DFT results

LaCu2 (space group P6/mmm)
functional: r2SCAN+rVV10
magnetic moment per atom: 0.00 μB/atom

ordered Ba0.5Ca0.5Cl4 (space group C2/m)
functional: r2SCAN+rVV10
magnetic moment per atom: 0.00 μB/atom